Within PW91, β-iron monoboride is found to have a net spin moment of 0.57 μB per atom. Experimentally, it has a saturation moment per atom of 0.56 μB (FeB type, bulk magnetic measurements).
Within PBE, the (101) surface of Rh2Cu in I4/mcm (9.1 Å film) is found to have a net spin moment of 0.09 μB per atom.
Within LDA, the (100) face of Ni2 Pt1 in I4/mmm (6.6 Å thin film) (remark: doubtful: the cell's symmetry or starting geometry may have kept it from a lower structure) is found to have a net spin moment of 0.57 μB per atom.
Within PBEsol, the (101) face of La1 Mn2 Si2 in I4/mmm (3.7 Å thin film) is found to have a net spin moment of 1.20 μB per atom.
Within PBE, the (110) face of Heusler Ni₂MnIn (6.4 Å thin film) is found to have a net spin moment of 1.10 μB per atom.
Within PBE, the (001) face of Gd1 Na1 O2 in I4₁/amd (8.0 Å thin film) is found to have a net spin moment of 1.75 μB per atom.
Within PBE, the (110) face of Al2 Mn1 Ni1 in P4/mmm (7.8 Å thin film) is found to have a net spin moment of 0.63 μB per atom.
Cr1 N3 Ti2 in P-3m1 was studied in LDA, where its net spin moment equals 0.32 μB per atom.